First-principles data

[transition-state theory on ωB97M-V//r2SCAN+rVV10] a-HfO2 (6.7 OH/nm²), reaction O-[C3H9Si]* + GaCl3 → O-GaCl2* + [C3H9Si]Cl at a full inhibitor layer of (dimethylamino)trimethylsilane (bound by SiMe3(NMe2) + H* → SiC3H9* + C2H7N; 2.5 per nm²), 1.19 nm² periodic slab, gas held at 10 Pa (remark: not checked against measurements; one patch of a glass that a learned potential made; with estimated vibrations): log10(net TOF / s⁻¹) at 150 °C, without competing reactions = -11.3, log10(net TOF / s⁻¹) at 250 °C, without competing reactions = -6.7, log10(net TOF / s⁻¹) at 350 °C, without competing reactions = -3.5
[transition-state theory on ωB97M-V//r2SCAN+rVV10] amorphous SiO2 with 4.1 OH per nm², tricarbonyl(trimethylenemethane)ruthenium adsorbed on a full inhibitor layer of phenylphosphonic acid (bound by PhPO3H2 + OH* → PC6H6O3* + H2O; 3.4 per nm²), less one molecule per cell,, 1.45 nm² cell, gas at 10 Pa (remark: not checked against measurements; one patch of a glass that a learned potential made; the slab has a lower form; with estimated vibrations): log10 θ_mol,eq (fractional, non-reactive) at 250 °C = -6.0
[rev-vdW-DF2//r2SCAN+rVV10] pristine W(110), reaction Hf(NMe2)4 → Hf(NMe2)3* + NMe2* (Hf(NMe2)4 = tetrakis(dimethylamido)hafnium) at a full inhibitor layer of 1-hexene (bound by BuCHCH2 → C6H11* + ½ H2; 3.4 per nm²), supercell area of 1.48 nm² (remark: not checked against measurements; from a constrained structure, not a true saddle): ETS relative to the separated reactants = 3.13 eV, energy barrier with respect to the adsorbed state = 3.91 eV, transition-state energy difference between the inhibited and uninhibited surfaces (inhibited − uninhibited, each at its best site) = 6.13 eV
[RPBE//r2SCAN+rVV10] TiN (100), bare, reaction Ru(EtCp)(NC4H4) → Ru(EtCp)* + NC4H4* (Ru(EtCp)(NC4H4) = (ethylcyclopentadienyl)(pyrrolyl)ruthenium), supercell area of 1.16 nm² (remark: r2SCAN+rVV10 missed its lab check on barriers; a higher saddle may lie on the way; a lower, reacted state exists; an approximate top, which may be no true saddle): energy barrier with respect to the adsorbed state = 1.42 eV
[optB88-vdW//r2SCAN+rVV10] bare Cu(111), reaction Ru(tmm)(CO)3 → Ru(CO)3* + tmm* (Ru(tmm)(CO)3 = tricarbonyl(trimethylenemethane)ruthenium) at a full inhibitor layer of octylphosphonic acid (bound by OctPO3H2 → PC8H18O3* + ½ H2; 5.4 per nm²), 1.48 nm² cell (remark: not checked against measurements; a structure isn't fully relaxed; a surface atom is drawn up, over an unknown barrier; from a constrained structure, not a true saddle; its electronic state is in doubt; the inhibitors move aside, over an unknown barrier): ETS relative to the separated reactants = 3.98 eV, energy barrier with respect to the adsorbed state = 4.42 eV, transition-state energy difference between the inhibited and uninhibited surfaces (inhibited − uninhibited, each at its best site) = 4.08 eV
[transition-state theory on rev-vdW-DF2//r2SCAN+rVV10] pristine Ru(0001), reaction Al(iBu)3 → C12H26Al* + H* (by C-H scission; Al(iBu)3 = triisobutylaluminium) at a full inhibitor layer of butanethiol (bound by BuSH → C4H9S* + ½ H2; 5.7 per nm²), less one molecule per cell,, 1.57 nm² periodic slab, gas held at 10 Pa (remark: not checked against measurements; an unconfirmed saddle; with estimated vibrations): Arrhenius activation energy of the reaction from the adsorbed state at 250 °C = 0.73 eV, base-10 logarithm of the unimolecular rate constant from the adsorbed state in s⁻¹ at 250 °C = 5.9, log10 of the reverse rate constant in s⁻¹ at 250 °C = 11.5, log10 of the reactive sticking coefficient at 250 °C = -8.0
[transition-state theory on rev-vdW-DF2//r2SCAN+rVV10] amorphous Al2O3 with 7.2 OH per nm², reaction MoCl5 → MoCl4* + Cl* at a full inhibitor layer of (dimethylamino)dimethyl(3,3,3-trifluoropropyl)silane (bound by SiMe2(C2H4CF3)(NMe2) + H* → SiC5H10F3* + C2H7N; 1.8 per nm²), 1.11 nm² cell, gas at 10 Pa (remark: not checked against measurements; a product has no bond to the surface, and might desorb; a surface atom is drawn up, over an unknown barrier; an unconfirmed saddle; one patch of a glass that a learned potential made; other bonds change too; the product can fall back, so it assumes a further step that takes 1 s; the slab has a lower form; with estimated vibrations): log10(net TOF / s⁻¹) at 250 °C, without competing reactions = -6.1, log10(net TOF / s⁻¹) at 400 °C, without competing reactions = -5.6, log10(net TOF / s⁻¹) at 550 °C, without competing reactions = -6.8
[transition-state theory on optB88-vdW//r2SCAN+rVV10] pristine Co(0001), reaction C4H10O3P* + H2O → BuPO3H2 + OH* at a full inhibitor layer of butylphosphonic acid (bound by BuPO3H2 → PC4H10O3* + ½ H2; 5.4 per nm²), 1.47 nm² periodic slab, gas held at 10 Pa (remark: r2SCAN+rVV10 missed its lab check on layers' densities and losses; a lower path may exist; a structure isn't fully relaxed): Arrhenius activation energy of the reaction from the adsorbed state at 250 °C = 0.87 eV, base-10 logarithm of the unimolecular rate constant from the adsorbed state in s⁻¹ at 250 °C = 4.7, log10 of the reverse rate constant in s⁻¹ at 250 °C = 9.1, log10 of the reactive sticking coefficient at 250 °C = -13.3
[r2SCAN+rVV10] amorphous Si3N4 with 4.3 NH2 and 4.3 NH per nm², carrying the product of N-H* + Ru(dmpd)2 → N-Ru(dmpd)* + Hdmpd, reaction Ru(dmpd)* + H2 → RuH(dmpd)* + H* (with that H on an atom that held the fragment), supercell area of 1.16 nm² (remark: its edge-sharing tetrahedra may be unusually reactive; one patch of a glass that a learned potential made; the precursor's own reaction is doubtful; the slab has a lower form): product-state length of the newly formed H–N bond = 1.02 Å, product-state length of the newly formed Ru–H bond = 1.66 Å